DFT results

When BiMgS2Br (100) (C2/m, no. 12) (18.9 Å slab) is calculated with DFT (r2SCAN), the electron affinity χ is 3.8 eV.